Calculated properties

compound  symmetry  system  theory  remark  result
diamond cubic Si  Fd-3m  B on Si's site next to Pt on Si's site, charge 0, spin 1/2, about C3v symmetry, nucleus: Pt with 1 B at 2.16 Å and 3 Si at 2.38 Å, part of the defect, 2.16 Å from the atom with the most spin  hybrid DFT (HSE06)  transition-metal guests' couplings missed their lab check  isotropic ¹⁹⁵Pt hyperfine coupling a 1438 MHz; axial ¹⁹⁵Pt hyperfine coupling b (A∥ = a + 2b) 268 MHz
β-Si3N4  P63/m  Pt on Si's site, charge -3, spin 1/2, about C1 symmetry, nucleus: Pt with 4 N at 2.00 to 2.28 Å and 1 Si at 2.30 Å, part of the defect and with the most spin  PBEsol on HSE06 geometries  transition-metal guests' couplings missed their lab check; much of the isotropic part may be the PAW potential's error; the orbital term is left out, and may be large  isotropic ¹⁹⁵Pt hyperfine coupling a 2237 MHz